First-principles data

Ti3Ir2Pt intermetallic (space group P4/mmm) (biaxial ε∥ = -2.4%, (001) plane) was studied in r2SCAN meta-GGA, where its electronic density of states near the Fermi level (within about 0.2 eV) equals 0.924 states/eV per atom, its ΔE vs. the undeformed cell equals 23.02 meV/atom and its avg. in-plane stress (+ = tension) equals -10.13 GPa.
Within optPBE-vdW, Nb3Rh (space group Pm-3n) (-0.5% uniaxial strain along [110]) is found to have an electronic density of states near the Fermi level (within about 0.2 eV) of 0.812 states/eV per atom, a ΔE vs. the undeformed cell of 0.313 meV/atom and a uniaxial stress (tension positive) of -0.959 GPa.
Within rSCAN, the manganese palladium carbide Mn3PdC (space group Pm-3m) (remark: not the ground state) is found to have an electronic density of states near the Fermi level (within about 0.2 eV) of 0.805 states/eV per atom, a degree of spin polarisation around EF of -65.35 % and a largest local spin magnetic moment μ_spin of 3.681 Bohr magnetons.
Within r2SCAN meta-GGA, YRhCuZn (space group F-43m) (on the lattice of YRhPdZn) is found to have an electronic density of states near the Fermi level (within about 0.2 eV) of 0.556 states/eV per atom and an average vF of 5.808 10⁵ m/s.
Within LDA+SOC, 1T-Te2Ti (space group P-3m1) (shear strain of +4.5% between the [1-100] and [11-20] directions) is found to have an electronic density of states near the Fermi level (within about 0.2 eV) of 0.533 states/eV per atom and an average vF of 3.770 10⁵ m/s.
Within GGA-PBEsol, C2GaSbSc4 (space group P-6m2) (with the lattice vectors of Sc4SnC2Sb) (remark: doubtful: the average over energy may be far from the value at the Fermi level itself, and can even change the other way) is found to have an electronic density of states near the Fermi level (within about 0.2 eV) of 0.420 states/eV per atom.
Within r2SCAN+rVV10, ScNi4Cu intermetallic (space group F-43m) (pressure: 2 GPa) is found to have an electronic density of states near the Fermi level (within about 0.2 eV) of 0.982 states/eV per atom.
the molybdenum silicide MoSi2 (space group P6_222) (with the lattice vectors of CrSi2) was studied in DFT-LDA, where its electronic density of states near the Fermi level (within about 0.2 eV) equals 0.026 states/eV per atom.
gamma′-Co3Ti (biaxial ε∥ = -2.4%, (110) plane) was studied in GGA-PBEsol (remark: doubtful: the cells may be in different spin or electronic states, so their differences needn't come from the stated change), where its electronic density of states near the Fermi level (within about 0.2 eV) equals 1.304 states/eV per atom, its average vF equals 2.468 10⁵ m/s, its degree of spin polarisation around EF equals -14.70 %, its ΔE vs. the undeformed cell equals 7.123 meV/atom and its avg. in-plane stress (+ = tension) equals -9.414 GPa.
Within WC, BaPdInAl (space group R3m) is found to have an electronic density of states near the Fermi level (within about 0.2 eV) of 0.853 states/eV per atom and an average vF of 3.772 10⁵ m/s.
Within r2SCAN+rVV10, GeSbSe3 (space group R3m) (with the lattice vectors of GeSbTe3) is found to have an electronic density of states near the Fermi level (within about 0.2 eV) of 0.843 states/eV per atom.
Within PBEsol+U, the lutetium gallium carbide Lu3GaC (space group Pm-3m) is found to have an electronic density of states near the Fermi level (within about 0.2 eV) of 0.168 states/eV per atom.
Within LDA (VWN), Pt3CuAl2 intermetallic (space group P3m1) is found to have an electronic density of states near the Fermi level (within about 0.2 eV) of 0.478 states/eV per atom.
Within HSE06 hybrid DFT, the lutetium gold silicide LuAuSi (space group P6_3mc) (with the lattice vectors of LaAuSi) (remark: doubtful) is found to have an electronic density of states near the Fermi level (within about 0.2 eV) of 0.366 states/eV per atom.
Within HSEsol, Ag5Sn (space group P-62m) is found to have an electronic density of states near the Fermi level (within about 0.2 eV) of 0.263 states/eV per atom.
Within HSE06 hybrid DFT, FO2Pd (space group C222_1) is found to have an electronic density of states near the Fermi level (within about 0.2 eV) of 0.432 states/eV per atom.